Simulation summary

r2SCAN+rVV10 run on monoclinic bismuth selenide iodide (BiSeI) [P21/m, no. 11] finished: hole eff. mass (directional harmonic avg.) = 2.784 m_e
DFT-LDA run on hexagonal MgCdZnSe3 [P63mc, no. 186], under 6 GPa finished: hole eff. mass (directional harmonic avg.) = 0.348 m_e
DFT (PBEsol) run on Zn6Hg2S6TeSe [Imm2], -0.8% biaxial strain in the (001) plane finished: hole eff. mass (directional harmonic avg.) = 0.220 m_e, elastic strain energy = 0.723 meV atom⁻¹, half-trace of the in-plane stress tensor (compression negative) = -0.588 GPa
r2SCAN meta-GGA run on Li4Tl2Al2Se3S5 [P1] (remark: doubtful) finished: hole eff. mass (directional harmonic avg.) = 0.598 m_e
PBEsol+SOC run on trigonal Zr2TiS6 [P-31m, no. 162] finished: hole eff. mass (directional harmonic avg.) = 0.614 m_e
SCAN+rVV10 run on Ca2YSbO6 [Fm-3m] finished: hole eff. mass (directional harmonic avg.) = 1.334 m_e, optical transition energy (median) = 9.238 eV
DFT (PBEsol) run on cubic indium monobromide (InBr) [Pm-3m, no. 221] finished: hole eff. mass (directional harmonic avg.) = 0.158 m_e
TPSS run on tetragonal SrCaW2O8 [I-4, no. 82] (remark: doubtful) finished: hole eff. mass (directional harmonic avg.) = 2.367 m_e
BEEF-vdW run on monoclinic SBN50 (BaSrNb4O12) [P2/m, no. 10], biaxial ε∥ = +1.2%, (100) plane (remark: doubtful) finished: hole eff. mass (directional harmonic avg.) = 1.859 m_e
TPSS run on monoclinic Sc5InN6 [P2/m, no. 10] finished: hole eff. mass (directional harmonic avg.) = 0.437 m_e
TASK run on monoclinic C5H8Te3 [C2/c, no. 15] finished: hole eff. mass (directional harmonic avg.) = 1.915 m_e
r2SCAN+D3(BJ) run on C2H6Hg2O6S2 [C2/c], at 1.5 GPa (remark: doubtful) finished: hole eff. mass (directional harmonic avg.) = 1.199 m_e
r2SCAN meta-GGA run on C4H7BrINTe2 [Cc], +2% uniaxial strain along [001], other dimensions held (remark: doubtful: a control may not isolate what it is meant to, or may not be quite as described) finished: hole eff. mass (directional harmonic avg.) = 2.220 m_e
HISS run on C10F8 [P21/c], +1.6% uniaxial strain along [010] (remark: doubtful) finished: hole eff. mass (directional harmonic avg.) = 8.364 m_e
MS2 run on paraelectric barium aluminum oxide, uniaxial strain ε = +2.4% along [0001] (remark: doubtful) finished: hole eff. mass (directional harmonic avg.) = 2.006 m_e
r2SCAN+D3(BJ) run on monoclinic C2H6Hg2O6Se2 [C2/c, no. 15], under 6 GPa finished: hole eff. mass (directional harmonic avg.) = 1.693 m_e
DFT-LDA run on trigonal PbP2O6 [P-31m, no. 162], under 7.5 GPa finished: hole eff. mass (directional harmonic avg.) = 0.539 m_e
DFT (PBEsol) run on triclinic CsRbLi2SnO4 [P-1, no. 2] (remark: doubtful) finished: hole eff. mass (directional harmonic avg.) = 5.159 m_e
DFT (PBEsol) run on tetragonal K2NaLaF6 [I4/m, no. 87] (remark: doubtful) finished: hole eff. mass (directional harmonic avg.) = 3.905 m_e
DFT (PBEsol) run on tetragonal Ba3Sc2Cu2O5S2 [I4/mmm, no. 139], biaxial ε∥ = +1%, (110) plane finished: hole eff. mass (directional harmonic avg.) = 1.128 m_e, elastic strain energy = 1.550 meV atom⁻¹, half-trace of the in-plane stress tensor (compression negative) = 1.709 GPa
TASK run on tetragonal GaBP2 [P-4m2, no. 115] finished: hole eff. mass (directional harmonic avg.) = 0.231 m_e
r2SCAN meta-GGA run on monoclinic K2BaCd2S4 [C2/m, no. 12] (remark: doubtful) finished: hole eff. mass (directional harmonic avg.) = 1.173 m_e
r2SCAN meta-GGA run on monoclinic C4H7I2NTe2 [Cc, no. 9], uniaxial strain ε = +2.4% along [001] finished: hole eff. mass (directional harmonic avg.) = 2.988 m_e, elastic strain energy = 0.317 meV atom⁻¹, axial stress under uniaxial loading (tensile positive) = 0.237 GPa
r2SCAN meta-GGA run on InAl5B2N8 [P3m1] finished: hole eff. mass (directional harmonic avg.) = 0.899 m_e
MVS run on tetragonal Ga3BP4 [I-42m, no. 121], under 3 GPa finished: hole eff. mass (directional harmonic avg.) = 0.277 m_e
GLLB-SC run on trigonal HfZr2Se6 [P-31c, no. 163] finished: hole eff. mass (directional harmonic avg.) = 0.593 m_e
r2SCAN-L run on ZnAl2Se4 [R-3m], +2% biaxial strain in the (0001) plane finished: hole eff. mass (directional harmonic avg.) = 0.802 m_e
DFT-LDA run on SiH4 [C2/c], at 2 GPa finished: hole eff. mass (directional harmonic avg.) = 0.723 m_e
r2SCAN+rVV10 run on triclinic GeSbF5 [P1, no. 1] (remark: doubtful) finished: hole eff. mass (directional harmonic avg.) = 4.938 m_e
DFT (PBEsol) run on KHg2Cl5 [Immm] (remark: doubtful) finished: hole eff. mass (directional harmonic avg.) = 2.505 m_e
r2SCAN meta-GGA run on tetragonal B2Al3N4P [I-4m2, no. 119] (remark: doubtful) finished: hole eff. mass (directional harmonic avg.) = 0.474 m_e
r2SCAN meta-GGA run on tetragonal Cu3VSe2Te2 [I-4m2, no. 119] finished: hole eff. mass (directional harmonic avg.) = 0.491 m_e, energy relative to the ordered Cmm2 structure = 5.070 meV atom⁻¹